Hf3GaCN [#164] by DFT-r2SCAN → Hf-5d N(EF) per eV per Hf atom 0.46, Ga-4s N(EF) per eV per Ga atom 0.018, Ga-4p N(EF) per eV per Ga atom 0.16, C-2p N(EF) per eV per C atom 0.041, N-2p N(EF) per eV per N atom 0.11
MnPd2Au6 [#12] by DFT-r2SCAN → Mn-3d N(EF) per eV per Mn atom 0.17, Pd-4d N(EF) per eV per Pd atom 0.25, Au-5d N(EF) per eV per Au atom 0.075